Calculated properties

Formula	Space group	System	Theory	Remark	Total spin magnetic moment of the cell [Bohr magnetons]	Highest spin moment of any atom [Bohr magnetons]
hafnium titanate (HfTiO4)	C2/m	Bi on the Ti site, 16.7% Bi doping	DFT (PBEsol)	-	1	0.194
Ge5Si3	P3m1	P on the Si site (site 3 of 3), 1 out of 12	DFT (PBEsol)	doubtful	0.225	0.016
Mo3Se5Te3W	P3m1	neutral H interstitial defect, simulation box of 36 atoms	rev-vdW-DF2	doubtful	0.247	0.057
MnRb2S2	Ibam	neutral H interstitial defect, simulation box of 30 atoms	optB86b-vdW+U	not the ground state	29	4.501
rhombohedral bismuth ferrite	R3c	Co on the Fe site, 1 out of 6	DFT (PBEsol)	-	1	3.380
Ga2GeIn2O8	P1	Hg on the Ga site (6-fold site), 1 out of 4	DFT (PBE)	-	1	0.207
HfMg2O6Si	R3	neutral Mg-on-Si antisite, simulation box of 40 atoms	PBE+rVV10L	-	1.998	0.153
AlGaO6Sc2	R3	neutral Al self-interstitial, simulation box of 40 atoms	DFT (PBEsol)	-	0.902	0.124